{"compound": "TiRhAs", "space_group": "F-43m, no. 216", "system": "+2% axial strain in the [111] direction", "method": "SCAN+rVV10", "energy relative to the unstrained structure [meV/atom]": 3.561, "σ (uniaxial, tension positive) [GPa]": 3.842}
{"compound": "Au2ZnGeS4", "space_group": "I-42m, no. 121", "method": "r2SCAN+D3(BJ)-ATM", "formation enthalpy [eV per atom]": -0.3}